Simulation summary

We ran ωB97M-V/SMD//B3LYP-D4 on the transition state in the aqueous cleavage of the Ti-O bond of TiF3-OTi(OH)3 (a cluster model of TiO2) by acid hydrolysis with H3O⁺ (3 further explicit waters, etchant at 1 mol/L, hydrolysis; at this point: Ti-O breaks) and found that its WBI of the Ti–O bond to the leaving group is 0.04, its IAO-derived charge of the titanium center is 1.68 e and its IAO partial charge of the leaving oxygen atom is -0.76 e. When the transition state in the aqueous cleavage of the Ti-O bond of Ti(OH)3-OSi(OH)3 (a cluster model of a silicate of Ti) by water (3 further explicit waters, in pure water, hydrolysis; at this point: Ti-O breaks) is calculated with ωB97M-V/SMD//B3LYP-D4, the WBI of the Ti–O bond to the leaving group is 0.08, the IAO-derived charge of the titanium center is 1.54 e and the IAO partial charge of the leaving oxygen atom is -0.91 e. When the second intermediate in the aqueous cleavage of the Ti-O bond of Ti(OH)3-OSi(OH)3 (a cluster model of a silicate of Ti) by HF with H3O⁺ (3 further explicit waters, etchant at 1 mol/L, its parts already together, a path on which the metal first binds the new group; at this point: with the bond whole and a new group other than water on the metal) is calculated with ωB97M-V/SMD//B3LYP-D4, the WBI of the Ti–O bond to the leaving group is 0.37, the IAO-derived charge of the titanium center is 1.50 e, the IAO partial charge of the leaving oxygen atom is -0.87 e and the bond order (Wiberg) of the new Ti–F linkage is 0.72. We ran ωB97M-V/SMD//B3LYP-D4 on the intermediate for Ti-O bond breaking in TiO2 wet etching by aqueous F⁻ (cluster model Ti(OH)3-OTi(OH)3) (3 further explicit waters, etchant at 1 mol/L, a path on which the metal first binds the new group; at this point: with the bond whole and a new group other than water on the metal) and found that its WBI of the Ti–O bond to the leaving group is 1.11, its IAO-derived charge of the titanium center is 1.53 e, its IAO partial charge of the leaving oxygen atom is -0.78 e and its bond order (Wiberg) of the new Ti–F linkage is 0.70. We ran ωB97M-V/SMD//B3LYP-D4 on the second intermediate species formed as NH3 splits the titanium–oxygen bond of Ti(OH)3-OTi(OH)3 (a cluster mimicking TiO2) in aqueous solution (3 further explicit waters, etchant at 1 mol/L, a path on which the metal first binds the new group; at this point: with the bond whole and a new group other than water on the metal) and found that its WBI of the Ti–O bond to the leaving group is 0.47, its IAO-derived charge of the titanium center is 1.51 e, its IAO partial charge of the leaving oxygen atom is -0.80 e and its bond order (Wiberg) of the new Ti–N linkage is 0.36. When the fourth intermediate in the aqueous cleavage of the Ti-O bond of Ti(OH)3-OTi(OH)3 (a cluster model of TiO2) by two HF (3 further explicit waters, etchant at 1 mol/L, its parts already together, a path on which the metal first binds the new group; at this point: with the bond whole and a new group other than water on the metal) is calculated with ωB97M-V/SMD//B3LYP-D4, the WBI of the Ti–O bond to the leaving group is 0.43, the IAO-derived charge of the titanium center is 1.46 e and the IAO partial charge of the leaving oxygen atom is -0.79 e. We ran ωB97M-V/SMD//B3LYP-D4 on the second intermediate in the aqueous cleavage of the Ti-O bond of TiF3-OTi(OH)3 (a cluster model of TiO2) by F⁻ (3 further explicit waters, etchant at 1 mol/L, a path on which the metal first binds the new group; at this point: with the bond whole and a new group other than water on the metal) and found that its WBI of the Ti–O bond to the leaving group is 0.48, its IAO-derived charge of the titanium center is 1.64 e and its IAO partial charge of the leaving oxygen atom is -0.80 e. We ran ωB97M-V/SMD//B3LYP-D4 on the first transition state in the aqueous cleavage of the Ti-O bond of Ti(OH)3-OSi(OH)3 (a cluster model of a silicate of Ti) by HF with H3O⁺ (3 further explicit waters, etchant at 1 mol/L, its parts already together, a path on which the metal first binds the new group; at this point: Ti-F forms and H transfer) and found that its WBI of the Ti–O bond to the leaving group is 0.77, its IAO-derived charge of the titanium center is 1.51 e, its IAO partial charge of the leaving oxygen atom is -0.92 e and its Wiberg bond order of the Ti–F bond being formed is 0.24.